Compound	Symmetry	Method	Remark	Mixing enthalpy with respect to Cm Ga₃AlSeTe₅ and Cm Ga₃AlSeS₅ [meV/atom]
AlGa₃SeTe₃S₂	Cm	vdW-DF2	doubtful: it includes the strain energy of another functional's geometry	54.81